SrS2 (Immm) by HSE06 -> calculated density 3.143 g/cc, ⟨d<sub>NN</sub>⟩ 2.416 Å, a 5.236 Å, unit-cell parameter b 5.329 Å, lattice parameter c 5.747 Å, average Sr-site bond length (8 nearest neighbors) 3.076 Å
LiIn<sub>3</sub>As<sub>2</sub>Te<sub>2</sub> (P-4m2, no. 115) by r²SCAN -> calculated density 5.118 g/cc, ⟨d<sub>NN</sub>⟩ 2.687 Å, a 4.392 Å, lattice parameter c 12.72 Å, average Li-site bond length (4 nearest neighbors) 2.736 Å
Y2SbTe (R-3m) by r²SCAN -> calculated density 5.969 g/cc, ⟨d<sub>NN</sub>⟩ 3.072 Å, a 4.376 Å, lattice parameter c 21.50 Å, average Sb-site bond length (6 nearest neighbors) 3.045 Å
dipotassium diselenide (KSe) (P-6m2, no. 187) by r²SCAN -> calculated density 2.819 g/cc, ⟨d<sub>NN</sub>⟩ 2.899 Å, a 5.218 Å, lattice parameter c 5.898 Å, average K-site bond length (6 nearest neighbors) 3.362 Å